{"formula": "RhPt3B", "sg": "Immm", "xc": "r2SCAN", "free-carrier plasma frequency [eV]": 5.14, "root mean square (RMS) electron velocity on the Fermi surface [×10⁵ m/s]": 3.95, "resistivity–mean free path product (ρλ) [×10⁻¹⁶ Ω m²]": 8.31, "min. plasma freq. [eV]": 4.94, "plasma frequency along the direction where it is highest [eV]": 5.42, "product of resistivity and electron mean free path along the most favourable axis [×10⁻¹⁶ Ω m²]": 7.89}
{"formula": "Na2FeInO4", "sg": "P2/m", "xc": "r²SCAN+U", "m*_DOS (electrons) [m_e]": 7.1, "conduction band effective density of states N_c at room temperature [cm⁻³]": 4.8e+20, "CB1–CB2 separation within the CBM spin channel [eV]": 0.40, "hole effective mass m_p* [m_e]": 1.9, "hole density-of-states effective mass [m_e]": 6.3, "N_v at room temperature [cm⁻³]": 4e+20}